Computed values

compound & system & theory & remark & core-level Al 2p3/2 binding-energy shift (relative to the substrate's own line) [eV] & initial-state part of the Al 2p3/2 shift (relative to the substrate's own line) [eV] & final-state (screening) part of the Al 2p3/2 shift (relative to the substrate's own line) [eV] \\
\hline
non-crystalline Al₂O₃ carrying 7.2 OH per nm² of surface & surface Al atom (bonded to 4 O, and to N of the adsorbate; 1.7 Å below the adsorbate-free surface's top heavy atom) beside intact adsorbed Al(NMe2)3, θ = 0.90 nm⁻² & r²SCAN ΔSCF on r²SCAN+rVV10 geometries & its lab check passed, but had no case like this; one small patch, and a learned potential made the glass; the surface is metastable, as it has a lower form; at best metastable, as a reacted form is lower; a bond of the surface opens & 0.23 & 0.26 & -0.03 \\